- WPt3 (Pmmn): r²SCAN Pt–Pt nearest-neighbor distance 2.71 Å, W–Pt nearest-neighbor distance 2.73 Å